- orthorhombic RbAu2SbSe4 in I222, no. 23: r2SCAN+rVV10 field gradient Vzz (Au) -42.3 ×10²¹ V/m², field gradient's asymmetry (Au) 0.23
- SrCaNi in P21/m: r2SCAN+rVV10 field gradient Vzz (Sr) -4.98 ×10²¹ V/m², field gradient's asymmetry (Sr) 0.39, quadrupole coupling size (Sr) 36.7 MHz, highest NQR line (Sr) 6.05 MHz, field gradient Vzz (Ca) -2.08 ×10²¹ V/m², field gradient's asymmetry (Ca) 0.80
- monoclinic nickel platinum germanide Ni6Pt2Ge in C2/m, no. 12: r2SCAN meta-GGA field gradient Vzz (Pt) 4.97 ×10²¹ V/m², field gradient's asymmetry (Pt) 0.92
- monoclinic intermetallic Ba2PtAgZn in P21/m, no. 11: r2SCAN meta-GGA field gradient Vzz (Pt) 25.2 ×10²¹ V/m², field gradient's asymmetry (Pt) 0.44, field gradient's asymmetry (Ag) 0.07
- tetragonal calcium magnesium silicide Ca2MgSi2 in P4/mbm, no. 127: r2SCAN meta-GGA field gradient Vzz (Ca) 1.70 ×10²¹ V/m², field gradient's asymmetry (Ca) 0.22, quadrupole coupling size (Ca) 1.68 MHz, highest NQR line (Ca) 0.358 MHz, field gradient Vzz (Mg) 1.45 ×10²¹ V/m², field gradient's asymmetry (Mg) 0.00
- tetragonal intermetallic RhIrGaAl in P4mm, no. 99: r2SCAN meta-GGA field gradient Vzz (Rh) 0.47 ×10²¹ V/m², field gradient Vzz (Ir) -2.65 ×10²¹ V/m², field gradient's asymmetry (Ir) 0.00, quadrupole coupling size (Ir) 52.3 MHz, highest NQR line (Ir) 26.2 MHz
- rhombohedral calcium silver osmium oxide Ca2AgOsO6 in R3, no. 146: r2SCAN meta-GGA field gradient Vzz (Os) 9.75 ×10²¹ V/m², field gradient's asymmetry (Os) 0.00, quadrupole coupling size (Os) 203 MHz, highest NQR line (Os) 101 MHz
- hexagonal magnesium platinum gallium silicide Mg3PtGa3Si2 in P-62m, no. 189: r2SCAN meta-GGA field gradient Vzz (Pt) 12.5 ×10²¹ V/m², field gradient's asymmetry (Pt) 0.00
- trigonal intermetallic HfPdPt in P-3m1, no. 164: r2SCAN meta-GGA field gradient Vzz (Pt) 23.7 ×10²¹ V/m², field gradient's asymmetry (Pt) 0.00
- Hf3AuCN in P-3m1: r2SCAN meta-GGA field gradient Vzz (Au) -50.0 ×10²¹ V/m², field gradient's asymmetry (Au) 0.00, quadrupole coupling size (Au) 661 MHz, highest NQR line (Au) 330 MHz
- trigonal intermetallic PtCuZn in P3m1, no. 156: r2SCAN meta-GGA field gradient Vzz (Pt) -27.6 ×10²¹ V/m², field gradient's asymmetry (Pt) 0.00
- monoclinic intermetallic Pd2Au2Zn7 in C2/m, no. 12: r2SCAN meta-GGA field gradient Vzz (Au) 13.9 ×10²¹ V/m², field gradient's asymmetry (Au) 0.78